* bare Mo(110), surface Mo atom (bonded to H and 10 Mo; level with the adsorbate-free surface's top heavy atom; one of 4 alike) beside reacted H2Se (split into Se (on Mo) and 2 × H (on Mo)), coverage 0.89 per nm²: r2SCAN ΔSCF on r2SCAN+rVV10 geometries (remark: its lab check passed, but had no case like this; other products may be lower) core-level Mo 3d5/2 binding energy (from the Fermi level, calibrated to one measured line) 227.75 eV, core-level Mo 3d5/2 binding-energy shift (relative to the substrate's own line) -0.15 eV, initial-state part of the Mo 3d5/2 shift (relative to the substrate's own line) -0.06 eV, final-state (screening) part of the Mo 3d5/2 shift (relative to the substrate's own line) -0.09 eV